Calculated properties

compound & space group & functional & remark & formation energy [eV per atom] \\
\hline
Co2RbKF6 & Fm-3m & rSCAN & doubtful: it includes the strain energy of another functional's geometry & -2.53 \\